According to r²SCAN+rVV10, a freestanding polar orthorhombic (Pmn2_1) HfO2 (100) slab with 8 cation layers (Miller indices referred to a 3.4 × 5.1 × 3.8 Å cell, clean surface) (remark: not checked against measurements) has a surface stress along the 5.13 Å cell edge (tensile positive) of -0.37 N/m, a τ⊥ (surface stress normal to the 5.13 Å cell edge, tension positive) of 3.61 N/m and a magnitude of the surface shear stress along the 5.13 Å cell edge of 0.02 N/m.

According to r²SCAN+rVV10, an M-phase (P21/c) ZrO2 (011) film with 8 layers of metal ions and vacuum on both sides (uncovered surfaces) (remark: not checked against measurements) has a surface stress along the 5.13 Å cell edge (tensile positive) of -1.36 N/m, a τ⊥ (surface stress normal to the 5.13 Å cell edge, tension positive) of 2.05 N/m and a magnitude of the surface shear stress along the 5.13 Å cell edge of 0.26 N/m.